Calculated properties

We ran BLYP on MoNi3 [P63/mmc] and found that its density of states within about 0.2 eV of the Fermi level is 1.057 states/eV per atom.
When rutile TaO2 [P42/mnm] is calculated with DFT (PBEsol), the density of states within about 0.2 eV of the Fermi level is 0.407 states/eV per atom.
When IrRhAl4 [C2/m, #12] is calculated with optB88-vdW, the density of states within about 0.2 eV of the Fermi level is 0.226 states/eV per atom.
When LiBaZnF6 [P312, #149] is calculated with revTPSS (remark: doubtful: a missing or small moment may come from starting with too little spin, or none), the density of states within about 0.2 eV of the Fermi level is 0.990 states/eV per atom.
We ran DFT (PBEsol) on Ti3Ru4Cu [Pmmm, #47] and found that its density of states within about 0.2 eV of the Fermi level is 0.671 states/eV per atom, its shear modulus (Hill average) is 94.08 GPa, its Young's modulus (Hill average) is 248.9 GPa, its Poisson's ratio (Hill average) is 0.323, its longitudinal speed of sound in a polycrystal is 6.226 km/s and its transverse speed of sound in a polycrystal is 3.184 km/s.
When MgLa3O [Pm-3m] is calculated with DFT (PBEsol) (remark: doubtful), the density of states within about 0.2 eV of the Fermi level is 0.683 states/eV per atom.
We ran HSE06 hybrid DFT on orthorhombic NiGe [Pnma, #62] (-3% equibiaxial strain in (001)) and found that its density of states within about 0.2 eV of the Fermi level is 0.224 states/eV per atom and its mean in-plane stress, positive in tension is -8.857 GPa.
We ran r²SCAN+rVV10 on Ti2ZrVGe2 [P-4m2, #115] (-0.5% equibiaxial strain in (001)) and found that its density of states within about 0.2 eV of the Fermi level is 0.844 states/eV per atom.
When LaLu2In [P4/mmm, #123] is calculated with vdW-DF, the density of states within about 0.2 eV of the Fermi level is 0.982 states/eV per atom and the mean Fermi velocity is 3.059 10⁵ m/s.
We ran HSE12 on Y2CuTe [R3m, #160] (at the lattice parameters of Y2PdTe) and found that its density of states within about 0.2 eV of the Fermi level is 0.598 states/eV per atom and its mean Fermi velocity is 3.589 10⁵ m/s.
When RhCuTe4 [P2/m] is calculated with r²SCAN+SOC, the density of states within about 0.2 eV of the Fermi level is 0.318 states/eV per atom.
We ran HSE06 hybrid DFT on Co2Zn2Ge [P-3m1, #164] (-0.8% uniaxial deformation along [11-20]) and found that its density of states within about 0.2 eV of the Fermi level is 0.372 states/eV per atom, its energy relative to the unstrained cell is 0.499 meV/atom and its uniaxial stress, positive in tension is -1.469 GPa.
We ran r2SCAN meta-GGA on ZrPd2Cd [Fm-3m, #225] (at the lattice parameters of ZrPd2In) and found that its density of states within about 0.2 eV of the Fermi level is 0.610 states/eV per atom and its mean Fermi velocity is 5.430 10⁵ m/s.
We ran r²SCAN+SOC on TaSe2 [P63/mmc, #194] and found that its density of states within about 0.2 eV of the Fermi level is 0.568 states/eV per atom.
We ran r2SCAN meta-GGA on V2Rh3 [Immm, #71] (at a pressure of 8 GPa) and found that its density of states within about 0.2 eV of the Fermi level is 0.940 states/eV per atom.
We ran PBEsol+SOC on SrMgZnAl [F-43m, #216] (at a pressure of 1.5 GPa) and found that its density of states within about 0.2 eV of the Fermi level is 0.332 states/eV per atom.